Calculated properties

monoclinic Mg8Si3GeO16 (space group Pm)
functional: OFR2
remark: doubtful: it includes the strain energy of another functional's geometry
energy relative to the composition-weighted average of Mg2SiO4 and Mg2GeO4 in their Pnma forms: 2.267 meV per atom